When a C atom (in C3H9Si; bonded to 3 H and Si; one of 3 alike) of the adsorbed product of the step O-H* + SiMe3(NMe2) → O-SiMe3* + HNMe2 on hydroxylated β-Ga2O3(010) (5.8 terminal OH/nm², 5.8 bridging OH/nm²) (adsorbed at an areal density of 0.73/nm²) is calculated with r²SCAN ΔSCF on r²SCAN+rVV10 geometries (remark: not checked against measurements; the product may have lower forms), the initial-state part of the C 1s shift (relative to C bonded to 3 H and Si in gaseous SiMe3(NMe2)) is 0.05 eV.
When a C atom (in C5H7O2; bonded to O and 2 C; one of 2 alike) of reacted acetylacetone (enol) (split into C5H7O2 (on Y) and H (on O)) on surface-fluorinated bixbyite Y2O3(111) (3.1 F_br/nm²) (adsorbed at an areal density of 0.52/nm²) is calculated with r²SCAN ΔSCF on r²SCAN+rVV10 geometries (remark: not checked against measurements; other products may be lower), the initial-state part of the C 1s shift (relative to C bonded to O and 2 C in gaseous Hacac, C-O 1.25 Å, C-C 1.43 to 1.50 Å) is 0.20 eV.
We ran r²SCAN ΔSCF on r²SCAN+rVV10 geometries on a C atom (in a molecule with no bond to the surface; bonded to 3 C) of intact adsorbed benzaldehyde on hydroxylated α-Al2O3(0001), with 15.3 bridging OH per nm² (coverage 0.73 per nm²) (remark: not checked against measurements) and found that its initial-state part of the C 1s shift (relative to C bonded to 3 C in gaseous benzaldehyde) is -0.15 eV.
We ran r²SCAN ΔSCF on r²SCAN+rVV10 geometries on a C atom (bonded to H, 2 C and Co; one of 5 alike) of intact adsorbed CoCp(CO)2 on clean GaAs(110) slab (adsorbed at an areal density of 0.74/nm²) (remark: not checked against measurements) and found that its initial-state part of the C 1s shift (relative to C bonded to H, 2 C and Co in gaseous CoCp(CO)2) is 1.27 eV.
When a C atom (in C6H18HfN3; bonded to 3 H and N; C-N 1.44 Å) of the adsorbed product of the step Hf(NMe2)4 → Hf(NMe2)3* + NMe2* on adsorbate-free Ta (110) facet (adsorbed at an areal density of 0.81/nm²) is calculated with r²SCAN ΔSCF on r²SCAN+rVV10 geometries (remark: not checked against measurements; the product may have lower forms), the initial-state part of the C 1s shift (relative to C bonded to 3 H and N in gaseous Hf(NMe2)4, a mean over 8 such atoms, after adding the adsorbate-free surface's work function) is 1.45 eV.
When a C atom (bonded to H and 2 C; one of 3 alike) of intact adsorbed pyridine on fluorine-passivated Si(111) surface with one F per outermost Si atom (adsorbed at an areal density of 0.87/nm²) is calculated with r²SCAN ΔSCF on r²SCAN+rVV10 geometries (remark: not checked against measurements; an idealized termination), the initial-state part of the C 1s shift (relative to C bonded to H and 2 C in gaseous pyridine, a mean over 3 such atoms) is 2.59 eV.
We ran r²SCAN ΔSCF on the C_O–Ta_Zr pair in monoclinic ZrO2 (charge -1, on the O site with 4 Zr at 2.15 to 2.27 Å, atom: C with 1 Ta at 1.98 Å and 3 Zr at 2.18 to 2.24 Å, part of the defect) (remark: such values missed their lab check) and found that its initial-state part of the C 1s shift (relative to interstitial C at charge +4) is -9.86 eV.
We ran r²SCAN ΔSCF on r²SCAN+rVV10 geometries on a C atom (bonded to 2 H, C and S) of intact adsorbed EtSH on bare (10-10)-oriented β-Si3N4 surface (adsorbed at an areal density of 0.76/nm²) (remark: not checked against measurements) and found that its initial-state part of the C 1s shift (relative to C bonded to 2 H, C and S in gaseous EtSH) is 1.93 eV.
We ran r²SCAN ΔSCF on r²SCAN+rVV10 geometries on a C atom (bonded to 3 H and C; one of 6 alike) of intact adsorbed W(NtBu)2(NMe2)2 on adsorbate-free Cu (111) facet (adsorbed at an areal density of 0.67/nm²) (remark: not checked against measurements) and found that its initial-state part of the C 1s shift (relative to C bonded to 3 H and C in gaseous W(NtBu)2(NMe2)2, after adding the adsorbate-free surface's work function) is 1.60 eV.
When a C atom (bonded to O and 2 C, and to O of the surface) of intact adsorbed hexafluoroacetylacetone (enol) on bare Cu2O(111) (coverage 0.81 per nm²) is calculated with r²SCAN ΔSCF on r²SCAN+rVV10 geometries (remark: not checked against measurements; another termination may be more stable; the surface is metastable, as it has a lower form; includes a rearrangement of the slab; at best metastable, as a reacted form is lower), the initial-state part of the C 1s shift (relative to C bonded to O and 2 C in gaseous Hhfac, 1.23, 1.43 and 1.54 Å from its heavy neighbours) is 0.73 eV.
We ran r²SCAN ΔSCF on r²SCAN+rVV10 geometries on a C atom (bonded to O and 2 C) of intact adsorbed acetone on fluorinated (-111) face of monoclinic-phase HfO2 carrying 18.3 fluorine atoms per square nanometer (adsorbed at an areal density of 0.76/nm²) (remark: not checked against measurements; the surface is metastable, as it has a lower form; a bond of the surface opens) and found that its initial-state part of the C 1s shift (relative to C bonded to O and 2 C in gaseous acetone) is 2.91 eV.
We ran r²SCAN ΔSCF on r²SCAN+rVV10 geometries on a C atom (bonded to 3 H and Si; one of 3 alike) of intact adsorbed SiHMe3 on bare cubic TaN(100), distorted (coverage 0.65 per nm²) (remark: not checked against measurements; the thin slab distorts; the surface is metastable, as it has a lower form; the slab is probably too thin, so it may be 0.4 eV off; at best metastable, as a reacted form is lower) and found that its initial-state part of the C 1s shift (relative to C bonded to 3 H and Si in gaseous SiHMe3, after adding the adsorbate-free surface's work function) is 1.01 eV.
We ran r²SCAN ΔSCF on r²SCAN+rVV10 geometries on a C atom (in C2F3O2; bonded to 2 O and C) of the adsorbed product of the step OH* + CF3COOH → O2CCF3* + H2O on hydroxylated rutile SnO2(110), with 4.7 terminal OH and 4.7 bridging OH per nm² (coverage 0.78 per nm²) (remark: not checked against measurements; the product may have lower forms) and found that its initial-state part of the C 1s shift (relative to C bonded to 2 O and C in gaseous CF3COOH) is -0.38 eV.
When C on N's site next to Li on Al's site in wurtzite AlN [P63mc] (charge -1, atom: C with 3 Al at 1.93 Å and 1 Li at 2.49 Å, part of the defect) is calculated with r²SCAN ΔSCF (remark: such values missed their lab check), the initial-state part of the C 1s shift (relative to C on N's site at charge -1) is 3.11 eV.
When a C atom (in CHO2Ru; bonded to H and 2 O) of the adsorbed product of the step O-Ru(C5H5)* + HCOOH → O-Ru(O2CH)* + CpH (earlier: RuCp2 binds at O-H and loses Cp as CpH) on OH-terminated α-cristobalite SiO2(101) bearing 4.9 single Si–OH groups per square nanometer (adsorbed at an areal density of 0.61/nm²) is calculated with r²SCAN ΔSCF on r²SCAN+rVV10 geometries (remark: not checked against measurements; the product may have lower forms), the initial-state part of the C 1s shift (relative to C bonded to H and 2 O in gaseous HCOOH) is 0.55 eV.